DFT results

BaZnZr2N4 in Cmcm
functional: r2SCAN
number of 5p electrons per barium atom in filled states: 5.9
barium 5p band centre (filled states only, valence band top at zero): -11.82 eV
number of 3d electrons per zinc atom in filled states: 9.9
zinc 3d band centre (filled states only, valence band top at zero): -6.46 eV
number of 4d electrons per zirconium atom in filled states: 2.1
zirconium 4d band centre (filled states only, valence band top at zero): -3.03 eV

triclinic PtAg$_2$Au$_2$ in P$\bar{1}$
functional: HSE06
calculated band gap: 0.0 eV

monoclinic TlBrF$_2$ in C2/m
functional: r2SCAN+SOC
valence-band spin-splitting energy: 0.00 meV
spin-splitting parameter α of the valence band: 0.00 eV Å
SOC-induced conduction-band spin splitting: 0.00 meV
spin-splitting coefficient α$_{CB}$: 0.00 eV Å

triclinic Na$_2$ZrGe$_2$O$_7$ in P$\bar{1}$
functional: r2SCAN
average Bader volume of Na: 8.9 Å3
average Bader volume of Zr: 10.1 Å3
average Bader volume of Ge: 8.0 Å3
average Bader volume of O: 16.6 Å3

monoclinic K$_3$PmBi$_2$Se$_6$ in C2/m
functional: HSE06
remark: 4f levels left out
calculated E$_g$ (direct): 2.66 eV

monoclinic La$_6$Bi$_3$As$_2$Te in C2/m
functional: r2SCAN+rVV10
DOS at E$_F$: 0.24 per eV per atom

monoclinic RaCr(AsO$_4$)$_2$ in C2/m
functional: HSE06
calculated band gap: 2.4 eV

cubic Mn$_4$P$_6$N$_{12}$S in I$\bar{4}$3m
functional: HSE06
calculated E$_g$ (direct): 5.05 eV